WC gives InPdAu₂ [P3m1] a DOS within ~0.2 eV of EF of 0.359 states/eV per atom.

r2SCAN predicts that Al₂RhTa [P4/mmm] (on the lattice of TaRhCo2) has a DOS within ~0.2 eV of EF of 0.428 states/eV per atom, an average electron speed at the Fermi level of 5.831 10⁵ m/s, a directionally averaged bare plasma frequency of 6.139 eV, a bare in-plane plasma frequency ωp,ab of 6.779 eV, a bare c-axis plasma frequency ωp,c of 4.600 eV and a direction-averaged ρλ of 9.886 10⁻¹⁶ Ω m².

LDA predicts that hcp Zn [P6₃/mmc] (at 15 GPa) has a DOS within ~0.2 eV of EF of 0.174 states/eV per atom and an average electron speed at the Fermi level of 14.03 10⁵ m/s.

WC gives D022 Al₃Ti (at 9 GPa) a DOS within ~0.2 eV of EF of 0.407 states/eV per atom and an average electron speed at the Fermi level of 4.772 10⁵ m/s.

rev-vdW-DF2 predicts that TaZr₂C₃ [P-3m1] has a DOS within ~0.2 eV of EF of 0.252 states/eV per atom.

PBEsol predicts that PtRu₂ [P-3m1] has a DOS within ~0.2 eV of EF of 1.023 states/eV per atom, an average electron speed at the Fermi level of 5.234 10⁵ m/s, a GH of 173.4 GPa, a VRH Young's modulus of 439.5 GPa, a second-order elastic constant C11 of 596.7 GPa and a second-order elastic constant C12 of 211.7 GPa.

PBEsol gives theta-TaN [P-6m2] a DOS within ~0.2 eV of EF of 0.035 states/eV per atom.

PBEsol gives TaRuRhTi [P4mm] a DOS within ~0.2 eV of EF of 0.799 states/eV per atom, an average electron speed at the Fermi level of 3.769 10⁵ m/s, a GH of 87.56 GPa, a VRH Young's modulus of 234.6 GPa, a second-order elastic constant C11 of 404.4 GPa and a second-order elastic constant C12 of 154.7 GPa.

PBEsol gives Au₂Ba [P6/mmm] a DOS within ~0.2 eV of EF of 0.320 states/eV per atom, an average electron speed at the Fermi level of 6.780 10⁵ m/s, a directionally averaged bare plasma frequency of 4.210 eV, a bare in-plane plasma frequency ωp,ab of 4.605 eV, a bare c-axis plasma frequency ωp,c of 3.280 eV and a direction-averaged ρλ of 22.68 10⁻¹⁶ Ω m².

PBEsol predicts that rock-salt LuS [Fm-3m] has a DOS within ~0.2 eV of EF of 0.404 states/eV per atom, an average electron speed at the Fermi level of 9.639 10⁵ m/s, a directionally averaged bare plasma frequency of 7.408 eV and a direction-averaged ρλ of 9.172 10⁻¹⁶ Ω m².

PBEsol predicts that omega-Ti (at 3 GPa) (remark: doubtful: the average over energy may be far from the value at the Fermi level itself, and can even change the other way) has a DOS within ~0.2 eV of EF of 0.954 states/eV per atom.

r2SCAN gives ScP [Fm-3m] (on the lattice of ScAs) a DOS within ~0.2 eV of EF of 0.099 states/eV per atom.

r2SCAN gives L10 AuCu [P4/mmm] a DOS within ~0.2 eV of EF of 0.291 states/eV per atom and an average electron speed at the Fermi level of 11.75 10⁵ m/s.

MS2 predicts that CuLi₂Ge [F-43m] has a DOS within ~0.2 eV of EF of 0.252 states/eV per atom and an average electron speed at the Fermi level of 9.605 10⁵ m/s.

SCAN predicts that δ-TiH₂ (at 1.5 GPa) has a DOS within ~0.2 eV of EF of 0.537 states/eV per atom and an average electron speed at the Fermi level of 2.006 10⁵ m/s.

r2SCAN gives D022 VAl3 [I4/mmm] (+4.5% uniaxial strain along [110]) (remark: doubtful) a DOS within ~0.2 eV of EF of 0.170 states/eV per atom.